[r2SCAN+U+rVV10] Cs5FeO4 (P21/c): K0 = 28 GPa
[r2SCAN] CaCu3Ge (Cmcm): average volume per atom = 17 A^3/atom
[r2SCAN] CeHf7O16 (P-1): B/G = 2.44, P-wave velocity VP = 5.79 km s⁻¹, transverse elastic wave velocity vt = 2.98 km s⁻¹, mean sound velocity vm = 3.34 km s⁻¹, Debye temperature (ΘD) = 435 K, minimal lattice thermal conductivity (k_min) = 1.3 W/(m·K)
[r2SCAN] KCeP2S6 (P21/c): hull distance = 0.0 meV/atom, crystal binding energy relative to isolated atoms = 4.10 eV per atom, crystal density = 2.93 g cm⁻³
[r2SCAN] Ru2TiSn (P4/mmm): Im ε_inter at ħω = 3 eV = 27, Im ε_inter at ħω = 5 eV = 10
[r2SCAN] Sc2HfPt9 (P4/mmm): N(EF) including spin-orbit coupling = 0.60 per eV per atom, binding energy per atom relative to free atoms (SOC included) = 6.14 eV per atom
[r2SCAN] Ir3PdAl4 (P4/mmm): L* = 72, CIELAB red-green coordinate a* = 3, CIELAB b* = 8, C* (CIELAB color) = 8
[r2SCAN] CsCa(N3)3·H2O (P-1): electron m* at 15° relative to the a axis = 1.0 m_0, electron effective mass at 21° from the normal to the ac plane = 4.0 m_0, conduction-band effective mass at 4° from the normal to the (001) plane = 27 m_0
[r2SCAN] Rb2SbB3O8 (P21/c): electron DOS mass mde = 0.68 m_0, electron effective density of states (Nc) at room temperature = 1.4e+19 cm⁻³, spacing of the two lowest CBs = 0.38 eV, effective mass of a hole (m*h) = 21 m_0, density of states effective mass of holes = 18 m_0, effective density of states in the valence band at room temperature = 2e+21 cm⁻³
[r2SCAN] Hf4Rh7Si6 (Im-3m): real dielectric function ε1(633 nm) = 12, imaginary part of the dielectric constant at a wavelength of 633 nm = 34
[r2SCAN] Sr2Pd3Al4Si (P-4m2): N(EF) = 0.51 per eV per atom
[r2SCAN] Y2CrAgC (P4/mmm): Im ε_inter at ħω = 3 eV = 9.1, Im ε_inter at ħω = 5 eV = 5.4